SnNiAuIn(11-20) surface (space group P3m1, #156), 4.1 Å slab; PET-OMat-S (machine-learned potential); surface energy γ 0.74 J/m^2
MoHfCN(11-20) surface (space group P3m1, #156), 6.0 Å slab; MACE-MPA-0 (machine-learned potential); surface energy γ 2.04 J/m^2
Al2InSb3(010) surface (space group Imm2, #44), 13.5 Å slab; DFT (r2SCAN); surface energy γ 0.64 J/m^2
Ru5NbTi4(101) surface (space group P4/m, #83), 8.4 Å slab; DFT-LDA (remark: doubtful: it includes the strain energy of another functional's geometry); surface energy γ 3.32 J/m^2
L10 AuAg (space group P4/mmm), (110) surface, 12.3 Å film; PW91; surface energy γ 1.12 J/m^2
AlNaGe(100) surface (space group P4/nmm, #129), 4.2 Å slab; DFT (r2SCAN) (remark: doubtful: it includes the strain energy of another functional's geometry); surface energy γ 0.63 J/m^2
BiCuSeO (space group P4/nmm), (100) surface, 7.7 Å film; DFT-LDA; surface energy γ 0.63 J/m^2
orthorhombic NiGe (space group Pnma), (100) surface, 13.5 Å film; PBE+rVV10L (remark: doubtful: it includes the strain energy of another functional's geometry); surface energy γ 2.00 J/m^2
Zn3SSe2(11-20) surface (space group P3m1, #156), 8.0 Å slab; DFT (PBE); surface energy γ 0.31 J/m^2
ZnHgSeTe(11-20) surface (space group R3m, #160), 6.6 Å slab; DFT (PBE); surface energy γ 0.12 J/m^2
rock-salt ZrN(001) surface (space group Fm-3m, #225), 15.9 Å slab; optB88-vdW (remark: doubtful: it includes the strain energy of another functional's geometry); surface energy γ 1.75 J/m^2
SnBa2(010) surface (space group Pnma, #62), 11.4 Å slab; DFT (PBE); surface energy γ 0.44 J/m^2
MoIrO5(010) surface (space group Amm2, #38), 5.9 Å slab; PET-MAD-S 1.6 (machine-learned potential); surface energy γ 0.98 J/m^2
NiS (space group P42/mmc), (101) surface, 5.7 Å film; DFT-LDA (remark: doubtful: it includes the strain energy of another functional's geometry); surface energy γ 0.61 J/m^2
CdZnSSe (space group R3m), (11-20) surface, 6.0 Å film; DFT (r2SCAN); surface energy γ 0.36 J/m^2
AgNaClBr(11-20) surface (space group R3m, #160), 6.1 Å slab; DFT-LDA (remark: doubtful: it includes the strain energy of another functional's geometry); surface energy γ 0.38 J/m^2
Si2CGe(11-20) surface (space group R3m, #160), 10.0 Å slab; vdW-DF-cx (remark: doubtful: it includes the strain energy of another functional's geometry); surface energy γ 0.61 J/m^2
PtCuAl4 (space group R-3m), (11-20) surface, 4.1 Å film; DFT (PBEsol); surface energy γ 1.49 J/m^2
Pd2LaSb2(100) surface (space group P4/nmm, #129), 9.2 Å slab; DFT (r2SCAN) (remark: doubtful: it includes the strain energy of another functional's geometry); surface energy γ 0.74 J/m^2
ordered Zr0.5Ti0.5N(11-20) surface (space group P-6m2, #187), 4.6 Å slab; DFT (r2SCAN); surface energy γ 2.58 J/m^2
beta-Cu2BaS2(100) surface, 7.7 Å slab; DFT (PBE) (remark: doubtful: it includes the strain energy of another functional's geometry); surface energy γ 0.61 J/m^2
NiPtSi2(110) surface (space group P4mm, #99), 4.6 Å slab; DFT-LDA; surface energy γ 1.04 J/m^2
ordered Hf0.5Zr0.5N(010) surface (space group C2/m, #12), 4.8 Å slab; DFT (r2SCAN); surface energy γ 2.63 J/m^2
Ga2AlN3(10-10) surface (space group P-3m1, #164), 10.3 Å slab; DFT (PBEsol) (remark: doubtful: it includes the strain energy of another functional's geometry); surface energy γ 3.43 J/m^2
TiHfN(010) surface (space group Cmmm, #65), 7.5 Å slab; r2SCAN+rVV10 (remark: doubtful: it includes the strain energy of another functional's geometry); surface energy γ 3.05 J/m^2
LiPS3(110) surface (space group C2/m, #12), 11.3 Å slab; vdW-DF2 (remark: doubtful: it includes the strain energy of another functional's geometry); surface energy γ 0.25 J/m^2
zinc-blende BP(110) surface (space group F-43m, #216), 9.6 Å slab; r2SCAN+D4; surface energy γ 2.32 J/m^2
Co (space group Fm-3m), (001) surface, 15.6 Å film; revPBE (remark: doubtful: it includes the strain energy of another functional's geometry); surface energy γ 2.32 J/m^2 [experiment: Co (Fm-3m): mean surface energy = 2.282 J/m² (high temperature, near melting point)]
TiZrC(11-20) surface (space group R3m, #160), 8.0 Å slab; PET-OMAD-S (machine-learned potential); surface energy γ 2.45 J/m^2
ordered In0.6Al0.4P(11-20) surface (space group R3m, #160), 4.1 Å slab; DFT (PBE); surface energy γ 0.52 J/m^2
VCrO4(110) surface (space group I41md, #109), 6.8 Å slab; SevenNet-0 (machine-learned potential); surface energy γ 0.61 J/m^2
ordered Ga0.2Al0.8Sb(11-20) surface (space group R3m, #160), 6.5 Å slab; DFT (r2SCAN); surface energy γ 0.66 J/m^2